Calculations on arsenic dioxide (AsO2) in No. 7 with r²SCAN+rVV10 yield a mean Bader basin volume (As) of 11.9 Å³ and a mean Bader basin volume (O) of 14.8 Å³.
With r2SCAN meta-GGA, we obtain for high-pressure cubic palladium difluoride a bulk over shear modulus of 3.34, a longitudinal sound speed of 5.09 km/s, a transverse sound speed of 2.35 km/s, a mean sound speed of 2.65 km/s, a Debye temperature of 339 K and a minimum lattice thermal conductivity of 1.0 W/(m K).
Calculations on FeRh3 in No. 65 with r2SCAN meta-GGA yield a magnetic moment of 0.00 μB per atom.
With r2SCAN meta-GGA, we obtain for barium indium oxide (Ba2In2O5) in No. 123 a bulk over shear modulus of 2.85, a longitudinal sound speed of 4.92 km/s, a transverse sound speed of 2.41 km/s, a mean sound speed of 2.70 km/s, a Debye temperature of 316 K and a minimum lattice thermal conductivity of 0.84 W/(m K).
With r2SCAN meta-GGA, we obtain for Ta2ZnGa2Al3 in No. 115 a shear modulus of 105 GPa, a Young's modulus of 252 GPa, a Poisson ratio of 0.20, a density of 8.71 g/cm³, a hydrostatic bulk modulus of 141 GPa and a universal anisotropy index of 0.32.
Calculations on Sr2PdAg3Sn4 in P-4m2 with r2SCAN meta-GGA yield a states at the Fermi level per eV per atom of its element (Sr 4d) of 0.46, a states at the Fermi level per eV per atom of its element (Pd 4d) of 0.35, a states at the Fermi level per eV per atom of its element (Ag 4d) of 0.074, a states at the Fermi level per eV per atom of its element (Sn 5s) of 0.070 and a states at the Fermi level per eV per atom of its element (Sn 5p) of 0.58.
Calculations on La8C3N in P63mc with r2SCAN meta-GGA yield an electrons per atom (filled shells, N 2p) of 3.9 and a band centre from the Fermi level (filled shells, N 2p) of -2.84 eV.
With r2SCAN meta-GGA, we obtain for Fr2KAmF6 in Fm-3m a formation energy of -3.34 eV per atom.
Calculations on Cu5Ge2 in No. 166 with r2SCAN meta-GGA yield a states at the Fermi level per eV per atom of its element (Cu 3d) of 0.13, a states at the Fermi level per eV per atom of its element (Ge 4s) of 0.063 and a states at the Fermi level per eV per atom of its element (Ge 4p) of 0.52.
With r²SCAN+rVV10, we obtain for CsAuCmTe3 in No. 63 a states at the Fermi level per eV per atom of its element (Au 5d) of 0.35, a states at the Fermi level per eV per atom of its element (Cm 6d) of 0.12, a states at the Fermi level per eV per atom of its element (Cm 5f) of 0.12, a states at the Fermi level per eV per atom of its element (Te 5s) of 0.005 and a states at the Fermi level per eV per atom of its element (Te 5p) of 0.71.
With HSE06 hybrid DFT, we obtain for ZnNiCrO4 in No. 74 a calculated band gap of 0.16 eV.
With HSE06 hybrid DFT, we obtain for KYZnCl6 in No. 163 a calculated least direct gap of 5.99 eV and a calculated band gap with spin-orbit coupling of 5.97 eV.
With r2SCAN meta-GGA, we obtain for SrAu2ZnSi in No. 119 (remark: metallic, and in good metals electrons carry most of the heat) a bulk over shear modulus of 3.81, a longitudinal sound speed of 3.47 km/s, a transverse sound speed of 1.53 km/s, a mean sound speed of 1.73 km/s, a Debye temperature of 187 K and a minimum lattice thermal conductivity of 0.48 W/(m K).
With r²SCAN+U, we obtain for Rb2NaCrF6 in No. 225 an elastic constant (C11) of 90.8 GPa, an elastic constant (C12) of 27.9 GPa and an elastic constant (C44) of 27.9 GPa.
With HSE06 hybrid DFT, we obtain for Ba3Zn2Bi2Sb2 in No. 12 a calculated band gap of 0.00 eV.
Calculations on VMnFe2 in P4/mmm with r2SCAN meta-GGA yield a mean Bader basin volume (V) of 10.4 Å³, a mean Bader basin volume (Mn) of 11.8 Å³ and a mean Bader basin volume (Fe) of 13.3 Å³.
Calculations on K3La2ScSe6 in No. 12 with r²SCAN+rVV10 shifted to the HSE06 gap yield a refractive index at 589 nm (perpendicular to the ab plane) of 2.32, a refractive index at 589 nm (along b) of 2.52 and a refractive index at 589 nm (along a) of 2.52.
Calculations on K2AgH3 in No. 64 with r²SCAN + SOC yield a valence spin splitting of 0.00 meV, a valence spin splitting coefficient α of 0.00 eV Å, a conduction spin splitting of 0.00 meV and a conduction spin splitting coefficient α of 0.00 eV Å.
Calculations on CeOI in No. 129 with r²SCAN+rVV10 yield a volume of 25.6 Å³ per atom.
Calculations on C5H4CoNO3P in No. 14 with r²SCAN+rVV10 yield a calculated least direct gap of 1.80 eV.
Calculations on CaLaMg14 in No. 187 with r2SCAN meta-GGA yield a plasma frequency of 3.10 eV, a rms Fermi velocity of 4.91 ×10⁵ m/s, a resistivity times mean free path of 27.7 ×10⁻¹⁶ Ω m², a lowest plasma frequency of 2.27 eV, a highest plasma frequency of 3.45 eV and a resistivity times mean free path along best axis of 23.7 ×10⁻¹⁶ Ω m².
Calculations on ZrTaTe4 in No. 12 with r²SCAN+rVV10 yield a unscreened plasma energy of free electrons of 3.58 eV, a least unscreened plasma energy over polarisations of 1.43 eV, a lowest plasmon of 17.75 eV, a sunlight absorbed by an opaque piece of 57 %, a daylight through a 10 nm film of 56 % and a width of hyperbolic range of 0.16 eV.
With r2SCAN meta-GGA, we obtain for Ta3V2Ga3 in P63/mcm a resistivity times mean free path along worst axis of 52.1 ×10⁻¹⁶ Ω m².
Calculations on Rb3PaGe2Se6 in No. 12 with r²SCAN+rVV10 yield a nearest neighbours (Pa–Se) of 2.79 Å, a nearest neighbours (Ge–Se) of 2.86 Å and a nearest neighbours (Rb–Se) of 3.39 Å.